First-principles data

TiZrN2 (space group P4/mmm) by r²SCAN -> magnetic moment 0.00 μB per atom
PdPtS2 (space group P42/m), interstitial H by r2SCAN+rVV10, against HSE06's band edges -> formation energy of interstitial H⁺ at the valence-band top -0.11 eV
CuVMoO8Te (space group P21/c) by r²SCAN -> volume 15.7 Å³ per atom
Al8Mg3Sr3 (space group Immm) by r²SCAN -> shear modulus 36 GPa, Young's modulus 87 GPa
PbO (space group Aem2) by r2SCAN+rVV10 -> binding energy of a hydrogen-like donor 3.2 meV, orbital radius of a hydrogen-like donor 54.1 Å, static permittivity that screens a point charge 49.0
V7S8 (space group C2/m) by r²SCAN -> volume 16.2 Å³ per atom
MnCoPbF6 (space group P312) by HSE06 -> volume 15.3 Å³ per atom
H6O12N4 (space group P-1) by HSE06 -> calculated band gap 4.36 eV
PbSnO3 (space group Imma) by r²SCAN -> magnetic moment 0.00 μB per atom
Gd2Si2O7 (space group P-1) by r²SCAN -> calculated band gap 4.38 eV
Na3As (space group Fm-3m) by r2SCAN+rVV10 -> shear modulus 16 GPa, Young's modulus 41 GPa
TaErO4 (space group C2/c) by r²SCAN -> formation energy -3.59 eV per atom